Simulation summary

Crystal  Space group  Functional  Real part of the refractive index for E ∥ a at 589 nm  nb(589 nm)  Refractive index along the c axis at 589 nm
orthorhombic SrZrO3  Cmcm, orthorhombic  r2SCAN shifted to the HSE06 gap  2.02  2.03  2.02